Calculated properties

Task: estimate the r2SCAN result for a Ga atom (bonded to 4 O; to 5 O without the defect; 3.66 Å from the defect) at interstitial H (charge +1; as a hydroxyl; nearest metals Ga at 2.3 Å, In at 2.6 Å, In at 2.7 Å, In at 2.9 Å and In at 2.9 Å) in a-In–Ga–Zn–O with cation ratio In:Ga:Zn = 2:3:1 (remark: such values missed their lab check; a learned potential made the glass).
Answer: quadrupole coupling C_Q of ⁷¹Ga 19.7 MHz and field-gradient asymmetry η 0.78

Task: estimate the HSE06 (partly with r2SCAN force constants) + T-matrix and Boltzmann transport result for a substitutional Ir atom (Ir_C) in cubic diamond (carbon) (defect charge -1, carrier-phonon scattering not included) (remark: the same calculation in r2SCAN missed its lab check on dopants that give free carriers; from a small supercell, whose images affect the defect strongly; the force constants are rough).
Answer: threshold defect concentration (lowering the lattice thermal conductivity at 300 K by 10%) 7.7e+17 cm⁻³ and threshold defect concentration (lowering the lattice thermal conductivity at 300 K by 50%) 1.1e+19 cm⁻³

Task: estimate the r2SCAN result for an O atom (bonded to 4 In; 3.78 Å from the defect) at interstitial H (charge +1; as a hydroxyl; nearest metals Ga at 2.3 Å, In at 2.7 Å, In at 2.7 Å, In at 2.9 Å and In at 2.9 Å) in a-In–Ga–Zn–O with cation ratio In:Ga:Zn = 3:1:2 (remark: not checked against measurements; a learned potential made the glass; includes a lasting rearrangement of the glass; without the cell's charged background, about 0.2 eV higher per unit of positive charge; with the core hole its sign may differ).
Answer: initial-state O 1s binding-energy shift (relative to its element's mean in the defect-free film) -0.07 eV and initial-state O 1s binding-energy shift (relative to the same atom without the defect) -0.05 eV

Q: What does transition-state theory on HSE06//r2SCAN+rVV10 with r2SCAN+rVV10's prefactor give for an isolated Ga adatom on clean anatase TiO2(101) (remark: the same calculation in r2SCAN+rVV10 missed its lab check on barriers; the program warned about an electronic state)?
A: The rate per path of hopping in the easiest direction (25 °C) is 1.3e+08 s⁻¹, the rate per path of hopping in the easiest direction (100 °C) is 9.8e+08 s⁻¹, the rate per path of hopping in the easiest direction (250 °C) is 1e+10 s⁻¹ and the rate per path of hopping in the easiest direction (400 °C) is 3.6e+10 s⁻¹.

Task: estimate the r2SCAN+rVV10 result for the etch step (*Si)2SiCl2 + Cl2(g) → (*Si)SiCl3 + *SiCl (Cl2 breaking the Si-Si back bond; once the site has reacted with 1 HCl) on Si(100)-(2×1):H with one H on each dimer atom (surface unit cell of 1.18 nm²).
Answer: zero-point correction to the adsorption energy before reaction 0.01 eV

Q: What does HSE06 give for V_N + Cl near the Si3N4/Si(001) interface (0.1 angstroms inside the silicon from interface 1) (remark: one site in one model)?
A: The net spin moment (charge state +2) is 0.00 μB, the length of the Cl atom's shortest bond, to Si (charge state +2) is 2.228 Å and the intrinsic atomic orbital (IAO) charge of the Cl atom (charge state +2) is -0.17 e.

Q: What does HSE06 on r2SCAN geometries give for an H atom (neighbours Zn at 1.64 Å (which has 3 O), Zn at 1.89 Å (3 O); nearest O at 2.58 and 2.69 Å) at an O vacancy holding one H (charge -1; as H on metal; the missing O was bonded to 1 In, 1 Ga and 2 Zn; nearest metals Zn at 1.6 Å, Ga at 1.7 Å, Zn at 2.0 Å, In at 2.6 Å and Zn at 3.2 Å) in a-In–Ga–Zn–O with cation ratio In:Ga:Zn = 4:2:3 (remark: such values missed their lab check, which had only other elements; a learned potential made the glass; it may ionize in a larger cell; metals trap two of the electrons, and in HSE06 such forms are almost never as stable as charge +1)?
A: The quadrupole coupling C_Q of ²H is 0.053 MHz and the field-gradient asymmetry η is 0.34.

Q: What does r2SCAN molecular dynamics give for the recoil ejection of SiF from the surface of β-Si3N4(0001) with 6.0 NH2 and 6.0 NH per nm², then modified (NH2 replaced by F: 0.7 per nm²) (T = 0 K, supercell area 1.50 nm², one trajectory following a 21.81 eV outward normal recoil of the whole SiF species, with its Si atom 2.32 Å deeper than the topmost atom and 3 Si–N bonds to the surface)?
A: The rise of the SiF (at 5.73 fs) is 0.53 Å, the rise of the SiF (at 11.62 fs) is 1.02 Å, the rise of the SiF (at 18.99 fs) is 1.55 Å, the rise of the SiF (at 27.11 fs) is 2.03 Å, the rise of the SiF (at 37.54 fs) is 2.56 Å and the rise of the SiF (at 47.81 fs) is 3.00 Å.

Q: What does LAK on r2SCAN geometries give for an O atom (bonded to 3 Ga; 2.59 Å from the defect) at an O vacancy holding two H (charge 0; as two H on metals; the missing O was bonded to 2 Ga and 1 Zn; nearest metals Ga at 1.7 Å, Ga at 1.9 Å, Zn at 2.0 Å, Ga at 3.0 Å and Ga at 3.2 Å) in amorphous ternary oxide containing gallium and zinc in a mole ratio of 5 to 1 (remark: such values missed their lab check; a learned potential made the glass)?
A: The quadrupole coupling C_Q of ¹⁷O is 5.85 MHz.

Task: estimate the r2SCAN+rVV10 result for the reaction Ga(CH3)3(g) → Ga(CH3)2* + CH3* (dissociative adsorption; Ga(CH3)2 goes to the N atom and CH3 to the Ga atom) at two bonded surface atoms (bare Ga and bare N) on GaAs(110) surface without adsorbates (surface cell area 1.35 nm²).
Answer: zero-point correction to the reaction energy (from the separated reactants to the product) 0.07 eV

Q: What does PBE0-D3(BJ)//ωB97X-D3(BJ) give for a ligand-exchange intermediate for Zr(C2H5)Cl3(g) + Zn(C2H5)2(g) → Zr(C2H5)2Cl2(g) + Zn(C2H5)Cl(g) (off-path singlet with both the original and the newly formed bonds) (remark: not checked against measurements)?
A: The enthalpy at 298 K relative to the separated reactants is -46.3 kJ/mol.

Q: What does HSE06 give for a Ga–O defect pair (Ga_Si–O_C) in 4H-silicon carbide (4H polytype, charge 0, spin 1/2, on the hexagonal site of Si and the quasi-cubic site of C, about C1 symmetry, nucleus: Si with 4 C at 1.88 to 1.90 Å, 2.88 Å from the atom with the most spin) (remark: the isotropic part lacks core polarization)?
A: The isotropic ²⁹Si hyperfine coupling a is -51.9 MHz and the axial ²⁹Si hyperfine coupling b (A∥ = a + 2b) is -2.04 MHz.

Q: What does TASK give for the (V_O + H) complex near the interface of a HfO2/SiO2 stack on a Si(001) substrate (0.1 Å into amorphous SiO2 from interface 1, the upper Si(001) face against SiO2) (remark: one site in one model; shallow levels aren't counted)?
A: The stable charge with the Fermi level at the VBM of Si is 1 e and the stable charge with the Fermi level at the CBM of Si is -1 e.

Q: What does CCSD(T)//ωB97X-D3(BJ) give for the gas-phase dissociative ionization e⁻ + SnF4(CO) → SnF4 + CO⁺ + 2 e⁻ (remark: not checked against measurements)?
A: The thermochemical threshold energy at 0 K is 14.22 eV.

Task: estimate the r2SCAN on HSE06 geometries result for an As–H defect pair (As_Ga–H_i) in zinc-blende gallium arsenide in F-43m, No. 216 (charge 0, spin 1/2, about C3v symmetry, nucleus: As with 1 H at 1.56 Å and 3 As at 2.52 Å, part of the defect, 2.52 Å from the atom with the most spin) (remark: this charge is never the stable one).
Answer: quadrupole coupling eQVzz/h of ⁷⁵As -71.6 MHz and net spin on the atom (in its Voronoi cell) 0.084 electrons

Q: What does r2SCAN+rVV10 give for one N2 molecule in borosilicate glass with four B to 15 Si (modelled as Si30B8O72) (at one cell's bottleneck, in a ring of 9 Si, 1 B and 10 O atoms, centred 1.98 Å from the nearest atom of the undisturbed glass, closest contact N to B 2.50 Å) (remark: the glass is a bond-switching model)?
A: The length of the hop over the barrier is 4.1 Å, the largest net move of an atom of the glass in the hop over the barrier is 0.7 Å, the barrier of that single hop from its shallower side (at coarser settings) is 0.01 eV and the barrier of that single hop from its deeper side (at coarser settings) is 0.99 eV.